1. wurtzite GaN, Fe–B complex (Fe$_{\mathrm{Ga}}$–B$_{\mathrm{Ga}}$), charge +1, spin 3, about C1 symmetry, nucleus: Ga with 4 N at 1.93 to 1.95 Å, 5.5 Å from the atom with the most spin: r²SCAN on HSE06 geometries (remark: a state with opposed spins is lower; not HSE06's ground state; the isotropic part lacks core polarization; in a test radical the isotropic part was over 25% off the all-electron value) A$_{iso}$(⁶⁹Ga) -16.7 MHz, b(⁶⁹Ga) (axial hf term, A∥ = a + 2b) -0.13 MHz
2. reaction TiCpCl3(g) + Si3H8(g) → TiSi2(s) + CpH(g) + SiCl2(g) + 3 H2(g) + HCl(g): RPBE//rev-vdW-DF2 (remark: this method missed its lab check, putting depositions too far uphill) electronic energy change of the reaction, ΔE 2.56 eV, Gibbs free energy of reaction at 200 °C and 1 bar partial pressure of each gas 0.20 eV, Gibbs free energy of reaction at 300 °C and 1 bar partial pressure of each gas -0.25 eV, Gibbs free energy of reaction at 400 °C and 1 bar partial pressure of each gas -0.70 eV
3. perovskite SrTiO3 with 1 Bi for Sr and 1 Sc for Ti in 8 formula units, one quasi-random cell, stress-free, space group R3, pseudocubic axes a ≤ b ≤ c, single domain at 0 K and fixed strain: r²SCAN+rVV10 with PBEsol's Born charges and ε∞ (remark: this method missed its lab check; the cell is polar, so this may be a frozen ferroelectric's response; omits the quantum motion that keeps real SrTiO3 non-polar) ⟨ε$_s$⟩ 70.6, static relative permittivity along the a axis 70.6, b-axis static dielectric constant 70.6, static dielectric constant along c 70.6
4. reactant complex of the gas-phase abstraction Rh(EtCp)(CO)2 + O → Rh(cyclo[C(CHCH3)CHCHCHCH])(CO)2 + OH, triplet state: PW6B95-D3(BJ)//ωB97X-D3(BJ) (remark: not checked against measurements) enthalpy minus the summed enthalpies of the isolated reactants, all at 298 K -65.0 kJ/mol
5. Ti in P6$_3$/mmc, Ar$_{\mathrm{i}}$ migration, easiest diffusion direction, lying in (001): r²SCAN+rVV10 + harmonic transition-state theory on rescaled r²SCAN geometries and vibrations (remark: not checked against measurements; most of the impurity would be trapped at vacancies, so a measured diffusivity would be lower) log₁₀ D (D in m²/s) at 100 °C -18.7, log₁₀ D (D in m²/s) at 400 °C -12.9, log₁₀ D (D in m²/s) at 800 °C -10.2, Arrhenius activation energy E$_a$ of diffusion at 400 °C 0.97 eV, log₁₀[D₀/(m² s⁻¹)] at 400 °C -5.6
6. CH$_2$OH adsorbed at Ir(111) with 2.5 nm⁻² of pre-adsorbed Me-amd, 1.61 nm² cell, Me-amd: N,N'-dimethylacetamidinate: rev-vdW-DF2 (remark: this method missed its lab check on clean surfaces) ΔE$_{form}$ with CH$_4$, H$_2$O and H$_2$ gases as the energy reference 0.91 eV
7. BaTiO$_3$-based perovskite alloy with 1 Ca on the Ba sublattice and 1 Zr on the Ti sublattice per 8 formula units, one quasi-random supercell, stress: none, space group: R3m, pseudocubic axes: a ≤ b ≤ c: r²SCAN+rVV10 (remark: this method missed its lab check; the cell is polar, so this may be a frozen ferroelectric's response) frequency of the soft mode polarized along a 74 cm⁻¹, frequency of the b-polarised soft phonon 74 cm⁻¹, wavenumber of the soft transverse optical phonon polarised along c 74 cm⁻¹, relative contribution of the soft mode to the lattice dielectric constant along a 0.23, b-axis soft-mode contribution normalized to the b-axis ionic dielectric constant 0.23, fraction of the c-axis ionic permittivity due to the soft mode 0.23
8. amorphous In-Ga oxide (In:Ga = 3:1), O atom (neighbours Ga at 1.92 Å (which has 4 O), In at 2.21 Å (5 O), In at 2.32 Å (5 O), In at 2.48 Å (6 O); 3.15 Å from the defect) at an O vacancy holding one H (charge +1; as H on metal; the missing O was bonded to 2 In and 2 Ga; nearest metals Ga at 1.9 Å, In at 2.3 Å, Ga at 2.4 Å, In at 2.5 Å and Ga at 3.4 Å): r²SCAN ΔSCF (remark: not checked against measurements; a learned potential made the glass; the structure isn't a minimum in HSE06; includes a lasting rearrangement of the glass; without the cell's charged background, about 0.2 eV higher per unit of positive charge) O 1s core-level shift (CLS) from the mean O binding energy in the pristine film 0.82 eV
9. pristine Pd(111) surface, reaction WCl5 → WCl4* + Cl* (dissociative adsorption), in-plane supercell area 1.05 nm²: r²SCAN+rVV10 (remark: not checked against measurements; r2SCAN+rVV10's magnetism here may be an artefact) reaction energy at the most stable site found, from separated reactants to product -3.90 eV
10. B4 ZnO, vacancy–N complex (Va$_{\mathrm{Zn}}$–N$_{\mathrm{O}}$), spin magnetic moments of 1 and 2 μB in charge states +2 and +1, respectively: DD-r²SCAN (remark: one charge is never the lowest (negative U); the same atoms are lower as another defect; it has rearranged away from the named sites) E(+1/+2) - E$_{VBM}$ 1.74 eV, E$_{CBM}$ - E(+1/+2) 1.61 eV
11. hexagonal La$_2$O$_3$ in P$\bar{3}$m1, Hf–Al complex (Hf$_{\mathrm{La}}$–Al$_{\mathrm{La}}$), charge +1, C1 but nearly Cs symmetry, local vibrational mode: the highest of 5, mainly a stretch of O-Al: r²SCAN proportion of the vibrational mode's kinetic energy carried by an O neighbour 1.81 Å away from the Al of the defect (greatest share of 3 such neighbours) 0.66, fraction of the mode's kinetic energy localized on the defect's Al atom 0.14, kinetic energy distribution (KED) fraction for the 2nd most contributing of 3 O atoms located 1.81 Å from the defect Al 0.05, fraction of the mode's kinetic energy on an O atom 1.81 Å from the defect's Al (3rd largest fraction among 3 such atoms) 0.04, fraction of the mode's kinetic energy on a nearby O atom (larger contribution of 2 such atoms) 0.02, fraction of the mode's kinetic energy on a nearby O atom (smaller contribution of 2 such atoms) 0.02
12. the aqueous cleavage of the Si-O bond of Si(OH)3-OSiH3 (a cluster model of SiO2) by H3PO4 with H3O⁺, 3 further explicit waters, etchant at 1 mol/L, its parts already together, associative path: r²SCAN-D4/SMD//B3LYP-D4 (remark: this method missed its lab check) G(product complex) − G(separated reactants) at 25 °C 32.6 kJ/mol
13. diamond cubic Si, S–Ga complex (S$_{\mathrm{Si}}$–Ga$_{\mathrm{Si}}$), charge 0, spin 1/2, about C3v symmetry, nucleus: Si with 3 Si at 2.35 Å and 1 S at 2.39 Å, with the most spin, mean of 3 alike: r²SCAN on HSE06 geometries (remark: probably depends on the cell's size; the isotropic part lacks core polarization) ²⁹Si isotropic hyperfine coupling constant -40.1 MHz, axial component b of the ²⁹Si hyperfine tensor (A∥ = a + 2b) -11.3 MHz
14. wurtzite AlN, Li–Ca complex (Li$_{\mathrm{Al}}$–Ca$_{\mathrm{Al}}$), most favourable atomic arrangement for each defect charge: DD-r²SCAN (remark: the pair may not be bound; not checked against measurements) P$_{min}$ (q = -3, E$_F$ at VBM), lowest principal value of the elastic dipole tensor P$_{ij}$ (P > 0 for expansion) -2.9 eV, median eigenvalue of P$_{ij}$ for q = -3 and E$_F$ = E$_v$ (positive = lattice expansion) 37.5 eV, elastic dipole tensor, max. principal value (q = -3, E$_F$ at VBM, > 0 for expansion) 37.5 eV
15. O_N substitutional at a three-Ga-backed N dangling-bond site near the Al$_2$O$_3$/GaN(0001) interface, depth 1.3 Å in the GaN, N-polar (000$\bar{1}$) face against Al$_2$O$_3$, interface 2: HISS (remark: one site in one model; not checked against measurements) E$_{pass}$ with O$_2$ and N$_2$ molecules, E$_F$ at midgap of GaN, negative means exothermic -4.36 eV
16. Al(CH3)2Cl adsorbed on Al-terminated γ-TiAl(110) precovered with 7.3 Br per nm², 1.37 nm² cell: rev-vdW-DF2 (remark: the surface itself rearranges; the layer has a lower arrangement that the search missed; may include a further rebuilding of the surface) nearest-neighbour Cl_ads–Al_surf distance 2.36 Å, d(Al–C) in the adsorbate 1.95 Å, d(Al–Cl) in the adsorbate 2.32 Å
17. CH3OH adsorbed on Mo(110) precovered with 6.2 O per nm², 1.12 nm² cell: optB88-vdW//rev-vdW-DF2 (remark: the same calculation in rev-vdW-DF2 missed its lab check on clean surfaces) ΔE$_{ads}$ (negative for stable adsorption) -0.97 eV, change in adsorption energy relative to the clean surface (positive = weaker binding) -0.10 eV
18. one carbon atom introduced into the amorphous Mo$_2$C structure, single cell, lowest-energy configuration, local environment Mo (2.12, 2.13, 2.17, 2.19, 2.26, 2.34 Å), no ZPE: RPBE on rescaled r²SCAN geometries (remark: not checked against measurements; a most stable site has a host atom moved to another place, and a lower one may have been missed; a learned potential made the glass) E$_s$ at the most stable site per atom (diamond reference) -0.30 eV
19. the reaction Al(N(CH3)2)(Cp)* → Al(N(CH3)2)* + (Cp)* on Al/Ir-terminated IrAl(110): harmonic transition-state theory on rev-vdW-DF2 (remark: this method missed its lab check on barriers; an adsorbate's ring lies on the surface, and has nearly left its metal) base-10 logarithm of the forward reaction rate constant in s⁻¹ at 200 °C 9.3, base-10 logarithm of the forward reaction rate constant in s⁻¹ at 300 °C 10.1, base-10 logarithm of the forward reaction rate constant in s⁻¹ at 400 °C 10.7
20. reconstructed clean β-Si$_3$N$_4$(0001), one impact of a neutral 50 eV Ar atom, at normal incidence, lateral offsets 0.67 Å from N (0.5 Å down from the top) and 1.64 Å from Si (0.9 Å down from the top), surface at 0 K: RPBE on r²SCAN geometries (remark: not checked against measurements; one trajectory, not a mean) post-impact energy of the relaxed slab and all species leaving it, kinetic energy excluded, with respect to the original slab and the isolated projectile 4.27 eV
21. Al in Fm$\bar{3}$m, random substitution of aluminum by zirconium, defect-to-lattice-site ratio 5.8:100, frozen ions, orientationally averaged: r²SCAN + Kubo-Greenwood on PBEsol geometries ρ$_{res}$ 35.3 μΩ·cm, specific residual resistivity of the defects ρ$_0$/c 6.1 μΩ cm per % of sites
22. 4H-SiC(0001) fully terminated by H on the top-layer Si atoms, one per atom, reaction Si-H* + InMe3 → Si-InMe2* + CH4 (ligand exchange on a hydrogen-ended surface), A$_{cell}$ = 0.98 nm²: HSE06-D3(BJ)//r²SCAN+rVV10 with a CCSD(T) cluster correction (remark: not checked against measurements; on the hexagonally stacked one of this polytype's two terraces) E(pre-reaction complex) − E(surface) − E(gas-phase reactant) -0.55 eV, energy of the separated products relative to the separated reactants -1.03 eV, energy of the adsorbed products relative to the separated reactants, prior to desorption -1.20 eV, desorption energy of the gaseous byproduct 0.17 eV
23. O interstitial at SiO$_2$/polar Al$_{0.25}$Ga$_{0.75}$N interfaces, 0.3 Å into the amorphous SiO2 from interface 2, the N face, (000-1), of Al0.25Ga0.75N against SiO2, bonded to 1 Ga + 1 O + 1 Si at charge +2, bonded to 1 Ga + 1 Si at charge -2: TASK (remark: one site in one model; the defect moves or rebonds away from this site; the same calculation in HSE06 missed its lab check) effective correlation energy U_eff at charge state +1 0.90 eV
24. [Cd(C$_6$H$_4$O$_2$)(OH)(H$_2$O)]− in water, roughly tetrahedral, singlet, ligand bound by 2 phenolic O; ligand, in any protonation state: catecholate: ωB97M-V/SMD//B3LYP-D4 with no outer waters IAO partial charge of Cd 1.52 e, IAO group charge of cat -1.70 e, sum of IAO atomic charges over the OH ligand -0.79 e, net charge of the inner-sphere water molecule in the intrinsic atomic orbital basis -0.04 e, partial charge on the most positive H atom from intrinsic atomic orbital analysis 0.414 e
25. reaction Rh(EtCp)(chd)* → Rh(chd)* + (EtCp)* on Rh(111) precovered with 7.6 O per nm², 1.57 nm² cell, chd: 1,3-cyclohexadiene: RPBE//rev-vdW-DF2 (remark: the layer has a lower arrangement that the search missed; counts from the reactant's rearranged layer; the top may be too high, as its layer is in a higher form than the reactant's; the search may have missed a lower arrangement of the layer; the clean surface's value is doubtful; DFT didn't follow the whole path; it binds differently on the clean surface) ΔΔE_TS (covered − clean, each vs. gas phase) 0.99 eV
26. amorphous oxide with a metal composition of In:Ga:Zn = 5:1:6, O atom (of a hydroxyl; neighbours Zn at 2.01 Å (which has 4 O), Zn at 2.08 Å (4 O), Zn at 2.14 Å (5 O); H at 0.974 Å; 0.97 Å from the defect) at interstitial H (charge +1; as a hydroxyl; nearest metals Zn at 2.5 Å, Zn at 2.5 Å, Zn at 2.5 Å, Zn at 2.6 Å and Zn at 2.8 Å): LAK on r²SCAN geometries (remark: such values missed their lab check; a learned potential made the glass; includes a lasting rearrangement of the glass) ¹⁷O NMR quadrupolar coupling parameter C_Q -5.82 MHz, quadrupolar asymmetry 0.16
27. bridged organosilica glass (SiCOH) with 25% CH$_2$ and 75% O bridges (simulated as Si$_{32}$C$_{16}$O$_{48}$H$_{32}$), reaction Si-C + CH3OH → Si-OCH3 + H-C of one molecule with one Si-C bond, one typical bond, r = 1.88 Å, θ(Si–C–X) = 107°/108°/118°, nearest neighbors of attacked Si: 2 O and 2 C, of leaving C: 2 H and 2 Si: PBE0-D3(BJ) on r²SCAN+rVV10 geometries (remark: the same calculation in r2SCAN+rVV10 missed its lab check on reaction energies; the glass is a bond-switching model) Δ$_r$E relative to the infinitely separated molecule and glass, negative if exoergic -0.52 eV
28. hexafluorobutadiene (C4F6) adsorbate on a pristine Cu(100) surface, adsorbed without dissociation, 0.99/nm²: r²SCAN+rVV10 shortest interfacial C-Cu bond, adsorbate C to substrate Cu 1.97 Å, shortest interfacial F-Cu bond, adsorbate F to substrate Cu 2.23 Å, largest C-C bond length change upon adsorption 0.174 Å, maximum change in C–F bond length upon adsorption 0.122 Å
29. monoclinic HfO$_2$ in P2$_1$/c, Fe in an interstitial position, spin magnetic moments of 3 and 2 μB in charge states +1 and 0, respectively: HISS (remark: one vibration describes it poorly; the host also self-traps holes; such values missed their lab check) emission linewidth at 0 K for hole capture by the 0 charge state 0.40 eV
30. transition state of the gas-phase protolysis Pt(CH3)2CpCl + HCl → Pt(CH3)CpCl2 + CH4, step 1 of 2 on the singlet surface: ωB97X-D3(BJ) r(H–C) for the bond made in the reaction 1.27 Å, H-C Mayer bond order (bond formed by the reaction) 0.51
31. hydroxylated (101) surface of α-cristobalite SiO$_2$, 4.9 OH nm⁻², all single silanols, reaction O-Co(iPr-amd)* + N2H4 → O-Co(NHNH2)* + HiPr-amd (co-reactant's ligand exchange; following O-H* + Co(iPr-amd)2 → O-Co(iPr-amd)* + HiPr-amd; the grafted Co is bonded to one O and one OH of the surface; iPr-amd = N,N'-diisopropylacetamidinato), in-plane supercell area 1.63 nm²: transition-state theory on RPBE//r²SCAN+rVV10 (remark: r2SCAN+rVV10 missed its lab check on barriers; the products lie above the transition state; the reference surface isn't in its lowest form; the reference surface relaxed to a lower form) log10 k (s⁻¹) for barrier crossing from the adsorbed state, 100 °C 11.0, log10 k (s⁻¹) for barrier crossing from the adsorbed state, 200 °C 11.4, log10 k (s⁻¹) for barrier crossing from the adsorbed state, 300 °C 11.6, log10 k (s⁻¹) for barrier crossing from the adsorbed state, 400 °C 11.8
32. gallium-doped diamond (Fd-3m, 3.12% of C sites substituted, 5.5×10²¹ cm⁻³), periodically repeated neutral dopants, lattice constants fixed at the undoped r2SCAN values, no SOC: LAK on r²SCAN geometries (remark: not checked against measurements; its carriers are neither clearly free nor bound; the valence band edge is ill-defined) calculated mean energy of the in-gap impurity band above the valence band maximum 0.34 eV, calculated low-energy edge of the impurity band in the forbidden gap, measured from the VB top -0.29 eV, calculated high-energy edge of the impurity band in the forbidden gap, measured from the top of the valence band 1.01 eV, occupied fraction of the impurity-derived gap states 59 %, dopant (Ga) contribution to the in-gap defect band 21 %, contribution from the neighbours of Ga to the impurity band in the band gap 33 %